When the reaction Rh(cyclo[CCH2CH2CHCHCH2CH2CH])(acac)* → Rh(acac)* + cyclo[CCH2CH2CHCHCH2CH2CH]* on Rh(100) (acac: acetylacetonate) is calculated with harmonic transition-state theory on rev-vdW-DF2 (remark: this method missed its lab check on barriers; a much lower path may exist; DFT didn't follow the whole path), the decadic logarithm of the forward rate coefficient in s⁻¹ at 200 °C is -0.7, the decadic logarithm of the forward rate coefficient in s⁻¹ at 300 °C is 1.9, the decadic logarithm of the forward rate coefficient in s⁻¹ at 400 °C is 3.7 and the base-10 logarithm of the per-site reverse rate constant in s⁻¹ at 300 °C and unit coverages is 3.3. We ran harmonic transition-state theory on optB88-vdW//rev-vdW-DF2 on SiF3N(CH3)2(ads) → SiF2N(CH3)2(ads) + F(ads) on NiSi(010) (Ni/Si termination, b < a < c) (remark: the same calculation in rev-vdW-DF2 missed its lab check on barriers) and found that its decadic logarithm of the forward rate coefficient in s⁻¹ at 200 °C is 7.8, its decadic logarithm of the forward rate coefficient in s⁻¹ at 300 °C is 8.4, its decadic logarithm of the forward rate coefficient in s⁻¹ at 400 °C is 8.9, its base-10 logarithm of the per-site reverse rate constant in s⁻¹ at 300 °C and unit coverages is -0.5 and its log₁₀ of the surface reaction probability per collision from the gas phase at 300 °C is -4.3. When the decomposition of surface-bound CHCCCHO to surface-bound CHCCCH and oxygen adatom on Ir(100) is calculated with harmonic transition-state theory on optB88-vdW//rev-vdW-DF2 (remark: the same calculation in rev-vdW-DF2 missed its lab check on barriers), the decadic logarithm of the forward rate coefficient in s⁻¹ at 200 °C is 2.0, the decadic logarithm of the forward rate coefficient in s⁻¹ at 300 °C is 4.0, the decadic logarithm of the forward rate coefficient in s⁻¹ at 400 °C is 5.3 and the base-10 logarithm of the per-site reverse rate constant in s⁻¹ at 300 °C and unit coverages is -0.1. We ran harmonic transition-state theory on optB88-vdW//rev-vdW-DF2 on the surface reaction CH3CH2I(ad) → C2H5(ad) + I(ad) on ethylbenzene-modified Ru(0001) (1.3 molecules nm⁻²) (1.59 nm² cell, PhEt: ethylbenzene) (remark: the same calculation in rev-vdW-DF2 missed its lab check on clean surfaces' barriers) and found that its decadic logarithm of the forward rate coefficient in s⁻¹ at 200 °C is 9.9, its decadic logarithm of the forward rate coefficient in s⁻¹ at 300 °C is 10.5, its decadic logarithm of the forward rate coefficient in s⁻¹ at 400 °C is 10.9 and its base-10 logarithm of the per-site reverse rate constant in s⁻¹ at 300 °C and unit coverages is -1.4. When the reaction Al(C2H5)F2* → Al(C2H5)F* + F* on Al-terminated D023-ZrAl3(110) is calculated with harmonic transition-state theory on rev-vdW-DF2 (remark: this method missed its lab check on barriers), the decadic logarithm of the forward rate coefficient in s⁻¹ at 200 °C is 8.3, the decadic logarithm of the forward rate coefficient in s⁻¹ at 300 °C is 9.2, the decadic logarithm of the forward rate coefficient in s⁻¹ at 400 °C is 9.8, the base-10 logarithm of the per-site reverse rate constant in s⁻¹ at 300 °C and unit coverages is 10.9 and the log₁₀ of the surface reaction probability per collision from the gas phase at 300 °C is 0.0. We ran harmonic transition-state theory on optB88-vdW//rev-vdW-DF2 on the reaction Ni(EtCp)* + H* → Ni* + EtCpH* on Al-terminated Ni2Al3(10-11) (EtCpH: 1-ethylcyclopentadiene) (remark: the same calculation in rev-vdW-DF2 missed its lab check on barriers; the surface itself rearranges; the saddle is only one stage's, and another may be higher; DFT didn't follow the whole path) and found that its lg(k_f/s⁻¹) at 200 °C, site-normalised, unit coverages is -17.8, its lg(k_f/s⁻¹) at 300 °C, site-normalised, unit coverages is -12.6 and its lg(k_f/s⁻¹) at 400 °C, site-normalised, unit coverages is -9.0. When the reaction Co(Me-amd)2* → Co(CH3NC(CH3)NCH2)(Me-amd)* + H* on Co/Si-terminated CoSi(100) precovered with 2.6 Me-amd per nm² (1.56 nm² cell, Me-amd: N,N'-dimethylacetamidinate) is calculated with harmonic transition-state theory on rev-vdW-DF2 (remark: this method missed its lab check on clean surfaces' barriers; the surface itself rearranges; the layer rearranges into a higher form than its reference, and a lower one may exist; may be too fast, as any rise to the separated fragments isn't counted), the decadic logarithm of the forward rate coefficient in s⁻¹ at 200 °C is 9.3, the decadic logarithm of the forward rate coefficient in s⁻¹ at 300 °C is 10.2 and the decadic logarithm of the forward rate coefficient in s⁻¹ at 400 °C is 10.9. We ran harmonic transition-state theory on rev-vdW-DF2 on CH3OH* → CH3O* + H* on Mo(110) precovered with 1.8 CH2CHCHCH2/nm² (1.12 nm² cell) (remark: this method missed its lab check on clean surfaces' barriers; the layer has a lower arrangement that the search missed) and found that its decadic logarithm of the forward rate coefficient in s⁻¹ at 200 °C is 13.0, its decadic logarithm of the forward rate coefficient in s⁻¹ at 300 °C is 13.1, its decadic logarithm of the forward rate coefficient in s⁻¹ at 400 °C is 13.1 and its base-10 logarithm of the per-site reverse rate constant in s⁻¹ at 300 °C and unit coverages is -1.8. When the reaction AlH(CH3)2Cl* + Cu* → Al(CH3)2Cl* + CuH* on Al/Cu-terminated η2-CuAl(001) (axes b < c < a) is calculated with harmonic transition-state theory on RPBE//rev-vdW-DF2 (remark: the saddle is only one stage's, and another may be higher; DFT didn't follow the whole path), the lg(k_f/s⁻¹) at 200 °C, site-normalised, unit coverages is 5.8, the lg(k_f/s⁻¹) at 300 °C, site-normalised, unit coverages is 6.9, the lg(k_f/s⁻¹) at 400 °C, site-normalised, unit coverages is 7.7 and the base-10 logarithm of the per-site reverse rate constant in s⁻¹ at 300 °C and unit coverages is 4.7. When the reaction AlH2(Me-amd)* → AlH(Me-amd)* + H* on Al/Cu-terminated θ-CuAl2(101) (Me-amd: N,N'-dimethylacetamidinate) is calculated with harmonic transition-state theory on rev-vdW-DF2 (remark: this method missed its lab check on barriers; no saddle, as the path falls straight to the products), the decadic logarithm of the forward rate coefficient in s⁻¹ at 200 °C is 11.7, the decadic logarithm of the forward rate coefficient in s⁻¹ at 300 °C is 12.1, the decadic logarithm of the forward rate coefficient in s⁻¹ at 400 °C is 12.4, the base-10 logarithm of the per-site reverse rate constant in s⁻¹ at 300 °C and unit coverages is 9.4 and the log₁₀ of the surface reaction probability per collision from the gas phase at 300 °C is 0.0. We ran harmonic transition-state theory on optB88-vdW//rev-vdW-DF2 on CHOH(a) → CH(a) + OH(a), RuAl(110), Al/Ru termination (remark: the same calculation in rev-vdW-DF2 missed its lab check on barriers) and found that its decadic logarithm of the forward rate coefficient in s⁻¹ at 200 °C is 13.0, its decadic logarithm of the forward rate coefficient in s⁻¹ at 300 °C is 13.1, its decadic logarithm of the forward rate coefficient in s⁻¹ at 400 °C is 13.1 and its base-10 logarithm of the per-site reverse rate constant in s⁻¹ at 300 °C and unit coverages is 1.9. We ran harmonic transition-state theory on r²SCAN+rVV10//rev-vdW-DF2 on the reaction Ni(dmap)2* → Ni(dmap)* + dmap* on Al/Ni-terminated NiAl(110) precovered with 1.8 dmap per nm² (1.64 nm² cell, dmap: 1-dimethylamino-2-propoxide) (remark: the same calculation in rev-vdW-DF2 missed its lab check on clean surfaces' barriers; the layer rearranges into a higher form than its reference, and a lower one may exist; the search may have missed a lower arrangement of the layer; DFT didn't follow the whole path; may be too fast, as any rise to the separated fragments isn't counted) and found that its decadic logarithm of the forward rate coefficient in s⁻¹ at 200 °C is 6.6, its decadic logarithm of the forward rate coefficient in s⁻¹ at 300 °C is 7.7 and its decadic logarithm of the forward rate coefficient in s⁻¹ at 400 °C is 8.4.